TaWCN (#6)
functional: r2SCAN
volume: 10.6 Å³/atom